compound  symmetry  functional  result
CuAu-ordered AlGaN2  P-4m2  GGA-PBEsol  density 4.741 g/cc; average nearest-neighbor distance 1.909 Å; mean Ga–neighbor distance (4 nearest neighbors) 1.948 Å; mean Al–neighbor distance (4 nearest neighbors) 1.895 Å
tetragonal Zn2SeO  P-4m2  GGA-PBEsol  density 5.695 g/cc; average nearest-neighbor distance 2.134 Å; mean Se–neighbor distance (4 nearest neighbors) 2.388 Å; mean O–neighbor distance (4 nearest neighbors) 2.049 Å
orthorhombic AgMgZn  Cmcm  r2SCAN meta-GGA  density 6.149 g/cc; average nearest-neighbor distance 2.617 Å; lattice constant b 8.755 Å; cell length c 7.739 Å; mean Zn–neighbor distance (6 nearest neighbors) 2.603 Å; mean Mg–neighbor distance (6 nearest neighbors) 2.761 Å
cubic CsRbSnI6  F-43m  GGA-PBEsol  density 4.802 g/cc; average nearest-neighbor distance 3.134 Å; unit-cell parameter a 11.50 Å; mean Cs–neighbor distance (12 nearest neighbors) 4.065 Å; mean Rb–neighbor distance (12 nearest neighbors) 4.065 Å
trigonal Cd8SeS3Te4  P3m1  GGA-PBEsol  density 5.512 g/cc; average nearest-neighbor distance 2.614 Å; unit-cell parameter a 8.760 Å; cell length c 7.185 Å; mean S–neighbor distance (4 nearest neighbors) 2.581 Å; mean Se–neighbor distance (4 nearest neighbors) 2.676 Å
monoclinic HfZrGe2O8  Pm  GGA-PBEsol  density 6.669 g/cc; average nearest-neighbor distance 1.841 Å; unit-cell parameter a 5.473 Å; lattice constant b 3.637 Å; cell length c 6.913 Å; interaxial angle β in the conventional cell 100.7 °
Ga3InN4  Cm  r2SCAN meta-GGA  density 6.346 g/cc; average nearest-neighbor distance 1.966 Å; unit-cell parameter a 22.07 Å; lattice constant b 3.271 Å; cell length c 5.701 Å; interaxial angle β in the conventional cell 104.8 °
Cd3HgTe4  P-43m  DFT-LDA  density 6.651 g/cc; average nearest-neighbor distance 2.767 Å; unit-cell parameter a 6.396 Å; mean Cd–neighbor distance (4 nearest neighbors) 2.765 Å; mean Hg–neighbor distance (4 nearest neighbors) 2.783 Å